Simulation summary

We ran r2SCAN on HSE06 geometries on tungsten incorporated on the hafnium sublattice adjacent to magnesium incorporated on the hafnium sublattice (W(Hf)–Mg(Hf)) in monoclinic hafnia (No. 14) (charge -2, spin 1, about C1 symmetry, nucleus: O with 1 W at 1.96 Å, 1 Hf at 1.99 Å and 1 Mg at 2.17 Å, 1.96 Å from the atom with the most spin) (remark: in a test radical the isotropic part was over 25% off the all-electron value) and found that its isotropic ¹⁷O hyperfine coupling a is -3.01 MHz and its axial ¹⁷O hyperfine coupling b (A∥ = a + 2b) is -2.76 MHz.
When a boron vacancy defect adjacent to carbon incorporated on the boron sublattice (Vac(B)–C(B)) in cubic boron nitride (charge +1, spin 3/2, about Cs symmetry, nucleus: N with 3 B at 1.53 Å, with the most spin) is calculated with HSE06, the isotropic ¹⁴N hyperfine coupling a is 15.7 MHz, the axial ¹⁴N hyperfine coupling b (A∥ = a + 2b) is 12.1 MHz, the quadrupole coupling eQVzz/h of ¹⁴N is 2.96 MHz, the field-gradient asymmetry η is 0.00, the net spin on the atom (in its Voronoi cell) is 0.692 electrons and the net s spin on the atom (in its PAW sphere) is 0.026 electrons.